Computed values

1. VWC (space group Pmn2₁), uniaxial [100] strain of -0.8%: DFT (PBEsol) density of states within about 0.2 eV of the Fermi energy 0.516 states/eV per atom, strain energy per atom 0.999 meV per atom, uniaxial stress (tension positive) -3.371 GPa
2. orthorhombic NiGe, uniaxial [100] strain of +0.8%: r2SCAN meta-GGA density of states within about 0.2 eV of the Fermi energy 0.296 states/eV per atom, strain energy per atom 0.444 meV per atom, uniaxial stress (tension positive) 1.382 GPa
3. Cu3PSb (space group Pmm2): DFT (PBE) (remark: doubtful) density of states within about 0.2 eV of the Fermi energy 0.368 states/eV per atom
4. TiAs (space group Fm3̄m): DFT-LDA density of states within about 0.2 eV of the Fermi energy 0.792 states/eV per atom, average Fermi velocity 4.300 10⁵ m/s, Voigt–Reuss–Hill shear modulus 73.55 GPa, VRH-averaged elastic modulus E 187.1 GPa, ν_H 0.272, polycrystalline longitudinal sound velocity 6.142 km/s
5. B2 NiTi: PW91 density of states within about 0.2 eV of the Fermi energy 1.356 states/eV per atom, average Fermi velocity 3.473 10⁵ m/s
6. RhCo (space group R3̄m), (0001) in-plane biaxial strain of +3%: DFT (PBE) density of states within about 0.2 eV of the Fermi energy 1.542 states/eV per atom, average Fermi velocity 3.330 10⁵ m/s, degree of spin polarisation around E_F -36.98 %, maximum site-projected spin moment 1.940 μ_B, ⟨σ_∥⟩ (tension positive) 11.50 GPa
7. rutile CrO₂: DFT (PBEsol) density of states within about 0.2 eV of the Fermi energy 0.266 states/eV per atom, degree of spin polarisation around E_F 100 %, maximum site-projected spin moment 2.064 μ_B
8. TiIn (space group Pm-3m): DFT (PBEsol) (remark: doubtful) density of states within about 0.2 eV of the Fermi energy 1.401 states/eV per atom, maximum site-projected spin moment 0.327 μ_B
9. NbC (space group P63/mmc): DFT (PBE) density of states within about 0.2 eV of the Fermi energy 0.222 states/eV per atom
10. AgNi₂Al (space group P3m1), (101̄0) in-plane biaxial strain of -3.6%: r2SCAN meta-GGA density of states within about 0.2 eV of the Fermi energy 0.644 states/eV per atom, average Fermi velocity 3.218 10⁵ m/s, degree of spin polarisation around E_F -44.15 %, maximum site-projected spin moment 0.810 μ_B
11. Ru₃Co (space group Pmm2): BLYP density of states within about 0.2 eV of the Fermi energy 1.121 states/eV per atom, average Fermi velocity 3.620 10⁵ m/s, degree of spin polarisation around E_F -0.86 %, maximum site-projected spin moment 0.741 μ_B
12. GePbCSn (space group P3m1): DFT (PBE) density of states within about 0.2 eV of the Fermi energy 0.550 states/eV per atom, average Fermi velocity 6.114 10⁵ m/s
13. BaSrRu2O6 (space group Imm2), +1% biaxial strain in the (001) plane: WC density of states within about 0.2 eV of the Fermi energy 0.503 states/eV per atom, degree of spin polarisation around E_F -8.68 %, maximum site-projected spin moment 1.077 μ_B
14. Ti₂TaAl₃ (space group Pmmm), (100) in-plane biaxial strain of +2%: DFT (PBE) density of states within about 0.2 eV of the Fermi energy 0.666 states/eV per atom, strain energy per atom 11.39 meV per atom, ⟨σ_∥⟩ (tension positive) 5.025 GPa
15. NiAl (space group Pnma): DFT-LDA density of states within about 0.2 eV of the Fermi energy 0.355 states/eV per atom
16. Ta₂TiC₃ (space group P3̄m1), uniaxial [0001] strain of -3.6%: DFT (PBEsol) density of states within about 0.2 eV of the Fermi energy 0.312 states/eV per atom
17. Ge5Sn (space group I-4m2): TPSS (remark: doubtful) density of states within about 0.2 eV of the Fermi energy 0.037 states/eV per atom
18. Ta₄VC₅ (space group R3̄m), (0001) in-plane biaxial strain of +1%: optB88-vdW density of states within about 0.2 eV of the Fermi energy 0.406 states/eV per atom
19. ordered VSi₀.₅Ge₀.₅ (space group Pmmm): DFT (PBEsol) density of states within about 0.2 eV of the Fermi energy 0.704 states/eV per atom, average Fermi velocity 4.060 10⁵ m/s
20. TiPt4Al (space group F-43m): DFT-LDA density of states within about 0.2 eV of the Fermi energy 0.729 states/eV per atom
21. HgBiS2 (space group P3m1): r2SCAN meta-GGA density of states within about 0.2 eV of the Fermi energy 0.529 states/eV per atom, average Fermi velocity 3.217 10⁵ m/s
22. InSbTe₃ (space group Immm), at 2 GPa: SCAN (remark: doubtful) density of states within about 0.2 eV of the Fermi energy 0.350 states/eV per atom
23. Cu₃Zn₃P₄ (space group P4̄3m): TPSS density of states within about 0.2 eV of the Fermi energy 0.405 states/eV per atom
24. NbOSe (space group Cmmm): DFT (PBEsol) density of states within about 0.2 eV of the Fermi energy 0.553 states/eV per atom